[HSE06 hybrid DFT] monoclinic GaSn2CuO4 (space group C2/m, #12), F at the O position (next to 1 Ga and 3 Sn), 1-in-16 replacement (remark: doubtful: it includes the strain energy of another functional's geometry): substitution energy E_sub = 0.37 eV